First-principles data

When the protonolysis reaction In(CH3)3(g) + PH3(g) → In(CH3)2(PH2)(g) + CH4(g) is calculated with ωB97X-D3(BJ), the new In–P bond length in the first product is 2.48 Å, the In–P Mayer bond order in the first product (new bond) is 1.02, the net atomic charge of In in the first product by Hirshfeld partitioning is 0.54 e, the newly formed H–C bond distance in product 2 is 1.10 Å and the Mayer bond order (MBO) of the newly formed H–C bond in the second product is 1.00.